First-principles data

At the PBEsol level, the (110) facet of FeCo3 (#47) (6.0 Å thick film) shows a vacuum work function of 5.14 eV.